Q: What does r²SCAN+SOC give for Y3CuGeS7 [P63]?
A: The σ_aa/τ at zero doping and T = 900 K is 1.2e-05 ×10¹⁸ per Ω m s and the σ_cc/τ at zero doping and T = 900 K is 2.6e-05 ×10¹⁸ per Ω m s.

Task: estimate the r²SCAN+rVV10 shifted to the HSE06 gap result for C13H8Br2ClNO [P-1].
Answer: Abbe number 5.5